Calculated properties

1. RhCl(PF3)2* + Al* → Rh(PF3)2* + AlCl* on Rh(111) (11.4 Al/nm² precoverage), A = 1.57 nm²: harmonic transition-state theory on RPBE//rev-vdW-DF2 (remark: the surface itself rearranges; the layer rearranges into a lower form than its reference; an adsorbed state may be short-lived; it may split as it lands; the layer has a lower arrangement that the search missed; the layer rearranges into a higher form than its reference, and a lower one may exist; the search may have missed a lower arrangement of the layer; no saddle, as the path falls straight to the products; may be too fast, as any rise to the separated fragments isn't counted) log10 of the forward rate constant in s⁻¹ (200 °C, per site at unit coverages) 11.2, log10 of the forward rate constant in s⁻¹ (300 °C, per site at unit coverages) 11.4, log10 of the forward rate constant in s⁻¹ (400 °C, per site at unit coverages) 11.6
2. pseudomorphic Al0.25Ga0.75N on GaN(0001), N atom (bonded to 4 Ga at 1.91 to 1.99 Å; 2.3 Å from the defect's centre; 1.6 Å into the GaN from the interface at the Ga face (0001) of GaN) at interstitial H (charge -1; 2.9 Å into the GaN from the interface at the Ga face (0001) of GaN) in a stack: r2SCAN ΔSCF on HSE06 geometries (remark: atoms' shifts narrowly missed their lab check; one small model of the interface; the alloy is an ordered stand-in) core-level N 1s binding-energy shift (relative to the mean line inside the GaN without the defect) -0.52 eV
3. AlH3I* → AlH2I* + H* on Al/Cu-terminated θ-CuAl2(101): optB88-vdW//rev-vdW-DF2 (remark: the same calculation in rev-vdW-DF2 missed its lab check; no saddle was found on the path) energy of the proposed path's top above the adsorbed reactant 0.11 eV
4. gas-phase dissociative ionization e⁻ + AlCl2(hmds) → AlCl(hmds) + Cl⁺ + 2 e⁻, hmds: bis(trimethylsilyl)amido: r2SCAN-D4//ωB97X-D3(BJ) (remark: not checked against measurements) thermochemical threshold energy at 0 K 18.09 eV
5. RuCl4* + Al* → RuCl3* + AlCl* on Ru(0001) (13.8 Al/nm² precoverage), A = 1.02 nm²: rev-vdW-DF2 (remark: this method missed its lab check on clean surfaces' barriers; the surface itself rearranges; the barrier may be too low, as DFT didn't follow the whole path) activation barrier from the separately adsorbed reactants 0.84 eV, energy of the transition state less that on the clean surface, both relative to the gas 1.31 eV
6. hydroxylated β-Ga2O3(010), with 5.8 terminal OH and 5.8 bridging OH per nm², C atom (in C9H21O3Ti; bonded to H, O and 2 C; C-O 1.44 Å, C-C 1.51 to 1.52 Å; one of 2 alike) of the adsorbed product of the step O-H* + Ti(OiPr)4 → O-Ti(OiPr)3* + iPrOH, coverage 0.73 per nm²: r2SCAN ΔSCF on r2SCAN+rVV10 geometries (remark: not checked against measurements; the product may have lower forms) core-level C 1s binding-energy shift (relative to C bonded to H, O and 2 C in gaseous Ti(OiPr)4) -0.55 eV, initial-state part of the C 1s shift (relative to C bonded to H, O and 2 C in gaseous Ti(OiPr)4) 0.43 eV, final-state (screening) part of the C 1s shift (relative to C bonded to H, O and 2 C in gaseous Ti(OiPr)4) -0.98 eV
7. SiH3CH3* → CH3* + SiH3* on Ta-precovered, Si-terminated TaSi2(10-12) (17.7 Ta/nm²), A = 1.53 nm²: optB88-vdW//rev-vdW-DF2 (remark: the same calculation in rev-vdW-DF2 missed its lab check on clean surfaces' barriers; it may split as it lands; the layer has a lower arrangement that the search missed; the barrier may be too high, as the path starts above the reactants' lowest state) activation barrier from the adsorbed reactant 0.74 eV
8. 4H-CSi, carbon-site beryllium (Be_C), 4H polytype, charge -1, spin 1/2, on the quasi-cubic site of C, about Cs symmetry, nucleus: Si with 4 C at 1.89 to 1.91 Å, 3.15 Å from the atom with the most spin: hybrid DFT (HSE06) (remark: the isotropic part lacks core polarization) principal ²⁹Si hyperfine value (smallest in size) 2.00 MHz, principal ²⁹Si hyperfine value (middle in size) 6.08 MHz, principal ²⁹Si hyperfine value (largest in size) 7.27 MHz
9. gallium zinc oxide (amorphous, 5 Ga per 1 Zn), Ga atom (bonded to 4 O at 1.81 to 1.93 Å), defect-free quenched configuration #3: LAK on r2SCAN geometries (remark: such values missed their lab check; a learned potential made the glass; the sign means little, as η is near 1) quadrupole coupling C_Q of ⁷¹Ga 20.4 MHz
10. monoclinic HfO2 (P21/c), C on O's site next to Nb on Hf's site, in its lowest form at each charge: DD-r2SCAN (remark: the supercell may bias an open shell's anisotropy; not checked against measurements) lowest principal value of the elastic dipole (positive if it expands the crystal) (charge +2, Fermi level at the valence band top) -3.8 eV, middle principal value of the elastic dipole (positive if it expands the crystal) (charge +2, Fermi level at the valence band top) 2.0 eV, highest principal value of the elastic dipole (positive if it expands the crystal) (charge +2, Fermi level at the valence band top) 5.5 eV
11. ordered Ga0.25Al0.75P (P-43m), gallium-site platinum (Pt_Ga), atomically ordered alloy: DD-RSH-CAM (remark: a charge may not be stable) highest stable charge 2 e
12. initially bare anatase TiO2(001) surface at an adsorbed HCl coverage of 1.6 nm⁻², cell area 1.28 nm²: HSE06//r2SCAN+rVV10 (remark: a rebuilt layer, which a real surface needn't reach; the starting surface has a lower form) highest occupied level of the slab's upper half (relative to vacuum) -8.74 eV, lowest unoccupied level of the slab's upper half (relative to vacuum) -5.03 eV
13. amorphous Ga-Zn oxide (Ga:Zn = 2:1), Ga atom (bonded to 4 O at 1.84 to 1.92 Å), defect-free, quenched sample 5: LAK on r2SCAN geometries (remark: such values missed their lab check; a learned potential made the glass) quadrupole coupling C_Q of ⁷¹Ga -12.7 MHz
14. amorphous mixed oxide of indium, gallium and zinc in the atomic proportions 3:2:1, In atom (bonded to 6 O at 2.08 to 2.54 Å), defect-free quenched configuration #8: LAK on r2SCAN geometries (remark: such values missed their lab check, which had only other elements; a learned potential made the glass) quadrupole coupling C_Q of ¹¹⁵In 270 MHz
15. transition state of the gas-phase protolysis MoO2(acac)2 + HI → MoO2(acac)I + Hacac, singlet path; Hacac: acetylacetone (enol), acac: acetylacetonate: ωB97X-D3(BJ) Mo-O distance (breaking bond) 1.96 Å, Mo-O Mayer bond order (breaking bond) 0.66, H-I distance (breaking bond) 2.10 Å, H-I Mayer bond order (breaking bond) 0.42, Mo-I distance (forming bond) 4.10 Å, Mo-I Mayer bond order (forming bond) 0.10
16. Co (Fm-3m), under (111)[1-10] shear, all other stress components relaxed: DFT (PBEsol) shortest Co-Co distance (among the unstrained crystal's neighbours, at the highest stress) 2.38 Å, longest Co-Co distance (among the unstrained crystal's neighbours, at the highest stress) 2.61 Å
17. IrSi (Pnma), dissolved Mg, rich limits set by the pure elements or spontaneous vacancies, ignoring other compounds: DFT (r2SCAN) (remark: this method missed its lab check; this route is in doubt) equilibrium activation energy of diffusion by Si vacancies, from its most stable site (Ir-rich) 3.02 eV, equilibrium activation energy of diffusion by Si vacancies, from its most stable site (Si-rich) 6.79 eV
18. breakup of surface-bound CCHC into adsorbed CHC and a C adatom on the (211) face of iridium already carrying 5.5 oxygen atoms per square nanometer, A = 1.09 nm²: rev-vdW-DF2 (remark: not checked against measurements) reaction energy (each species adsorbed separately) -0.51 eV
19. amorphous In-Ga-Zn oxide (In:Ga:Zn = 1:2:1), O atom (bonded to 1 Ga and 2 Zn; 2.97 Å from the defect) at an O vacancy (charge 0; the missing O was bonded to 2 Ga and 2 Zn; nearest metals Ga at 1.3 Å, Zn at 1.8 Å, Zn at 2.0 Å, Ga at 2.4 Å and Ga at 3.2 Å): HSE06 on r2SCAN geometries (remark: such values missed their lab check; a learned potential made the glass; includes a lasting rearrangement of the glass) quadrupole coupling C_Q of ¹⁷O 4.81 MHz
20. NV (P-6m2), palladium diffusion by exchange with a vacancy, on the N sublattice, in a pair with one N vacancy: optB86b-vdW on r2SCAN geometries (remark: not checked against measurements; the host rearranges differently round the pair and the lone vacancy) solute-vacancy binding energy (positive if they attract) 1.03 eV
21. ClNa (Fm-3m), under (111)[11-2] shear, all other stress components relaxed: DFT (r2SCAN) (remark: past the first instability in r2SCAN) strain normal to the plane (at 49% shear strain) 17.0 %
22. amorphous mixed oxide of indium, gallium and zinc in the atomic proportions 1:3:6, O atom (bonded to 1 In, 2 Ga and 1 Zn; 3.43 Å from the defect) at an O vacancy (charge +2; the missing O was bonded to 2 Ga and 2 Zn; nearest metals Zn at 2.1 Å, Ga at 2.5 Å, Zn at 2.5 Å, Ga at 3.3 Å and Ga at 3.3 Å): LAK on r2SCAN geometries (remark: such values missed their lab check; a learned potential made the glass; includes a lasting rearrangement of the glass) quadrupole coupling C_Q of ¹⁷O -1.35 MHz
23. acidic In–As hydrolysis (cluster: In(OH)2(H2O)-AsH2, model for: InAs, etchant: aq. H3O⁺), microsolvated by 3 additional H2O, c(etchant) = 1 mol/L, bond hydrolysis: r2SCAN-D4/SMD//B3LYP-D4 (remark: this method missed its lab check; the metal has fewer neighbors than in many solids, so may react far more easily than its film; the metal may hold too few waters; ωB97M-V's barriers on metals are below measured ones) log10 of the Eyring rate per bond in s⁻¹ (25 °C, 1 mol/L of etchant) -2.5
24. Si0.5Ge0.5(100)-p(2×2) (clean, asymmetric-dimer model), C atom (in C2H5; bonded to 3 H and C) of reacted GaEt3 (split into C4H10Ga (on Ge) and C2H5 (on Si)), adsorbate coverage of 0.82 per nm²: r2SCAN+rVV10 (remark: one random arrangement of the alloy; other products may be lower) bond length C-H 1.09 Å, bond length C-C 1.53 Å, height above the adsorbate-free surface's top heavy atom 1.5 Å
25. fivefold site on the (100) surface of ScF3, reaction Sc(OiPr)* + F* + iPrOH(g) → Sc(OiPr)2* + HF(g) at a top Sc atom (originally bonded to 5 F), cell area 1.62 nm²: HSE06-D3(BJ)//r2SCAN+rVV10 (remark: not checked against measurements; a state may be metastable; includes a rearrangement of the surface) reaction energy of the ligand's uptake 0.51 eV
26. alpha-Al2O3 (R-3c), La on Al's site next to interstitial H, charge 0, spin 1/2, about C1 symmetry, nucleus: O with 3 Al at 1.82 to 1.94 Å, 1 H at 1.97 Å and 1 La at 2.15 Å, 1.97 Å from the atom with the most spin: hybrid DFT (HSE06) (remark: this charge is never the stable one) isotropic ¹⁷O hyperfine coupling a -50.8 MHz, axial ¹⁷O hyperfine coupling b (A∥ = a + 2b) -8.59 MHz, quadrupole coupling eQVzz/h of ¹⁷O 3.76 MHz, field-gradient asymmetry η 0.58, net spin on the atom (in its Voronoi cell) 0.049 electrons, net s spin on the atom (in its PAW sphere) 0.006 electrons
27. protonolysis reaction MoI4(g) + HCl(g) → MoClI3(g) + HI(g): ωB97M-V//ωB97X-D3(BJ) Eckart tunneling factor at the highest transition state (100 °C) 1.1, Eckart tunneling factor at the highest transition state (200 °C) 1, Eckart tunneling factor at the highest transition state (300 °C) 1, Eckart tunneling factor at the highest transition state (400 °C) 1
28. In2O3 in the amorphous phase, O atom (bonded to 4 In; 3.70 Å from the defect) at an O vacancy holding one H (charge +1; as H on metal; the missing O was bonded to 3 In; nearest metals In at 2.1 Å, In at 2.2 Å, In at 2.3 Å, In at 3.1 Å and In at 3.2 Å): DFT (r2SCAN) (remark: such values missed their lab check; a learned potential made the glass) quadrupole coupling C_Q of ¹⁷O -1.86 MHz, field-gradient asymmetry η 0.54
29. the gas-phase protolysis PtF6 + H2O2 → Pt(OOH)F5 + HF: ωB97X-D3(BJ) activation entropy at 298 K and 1 bar (from separated reactants, triplet path) -115.8 J/(mol K), zero-point contribution to the activation enthalpy (from separated reactants, triplet path) -3.3 kJ/mol
30. indium zinc oxide (amorphous, 5 In per 1 Zn), O atom (bonded to 4 In; 3.28 Å from the defect) at an O vacancy holding one H (charge +1; as H on metal; the missing O was bonded to 1 In and 2 Zn; nearest metals Zn at 1.8 Å, Zn at 1.9 Å, In at 2.0 Å, In at 3.2 Å and In at 3.7 Å): LAK on r2SCAN geometries (remark: such values missed their lab check; a learned potential made the glass) quadrupole coupling C_Q of ¹⁷O 3.02 MHz
31. hydroxylated m-ZrO2(-111) with 4.5 bridging OH per nm², reaction O-H* + Ta(NMe2)5 → O-Ta(NMe2)4* + HNMe2 (first ligand exchange), simulation cell of area 1.33 nm²: rev-vdW-DF2//r2SCAN+rVV10 (remark: r2SCAN+rVV10 missed its lab check on barriers) activation barrier (from the adsorbed state) 0.23 eV, transition-state energy (relative to the separated reactants) -0.99 eV, reverse barrier (from the adsorbed products) 1.06 eV
32. a shorted capacitor of wurtzite Al0.67Sc0.33N (0001) between Mo(110) electrodes, 8 cation planes thick, ordered alloy with zigzag chains of the rarer cation, at +1% biaxial strain, bcc Mo strained to fit the film, abrupt single-domain model, planes counted from the interface that the polarization points away from: r2SCAN+rVV10 (remark: not checked against measurements) density of states at the Fermi level in cation plane 1 0.049 per eV per cation, density of states at the Fermi level in cation plane 2 0.0059 per eV per cation, density of states at the Fermi level in cation plane 3 0.00079 per eV per cation, density of states at the Fermi level in cation plane 4 0.00014 per eV per cation, density of states at the Fermi level in cation plane 5 0.00030 per eV per cation, density of states at the Fermi level in cation plane 6 0.0016 per eV per cation